DFT results

Task: estimate the r²SCAN with HSE06 band edges result for Ir2Si on Si(110).
Answer: n-SBH 0.679 eV and p-SBH 0.440 eV